Task: estimate the LDA result for a (100)-oriented ordered NbAs0.5P0.5 surface (Imm2) (5.0 Å film).
Answer: work function Φ 4.79 eV

Task: estimate the PBE result for a (11-20)-oriented CoTe surface (P6_3/mmc) (5.9 Å film).
Answer: work function Φ 4.64 eV

Task: estimate the PBE result for a (010)-oriented Sn4Cu3Au surface (C2/m) (10.7 Å film).
Answer: work function Φ 4.27 eV

Q: What does PBEsol give for a (110)-oriented NiCoSi4 surface (I4_1/amd) (7.6 Å film)?
A: The work function Φ is 5.04 eV.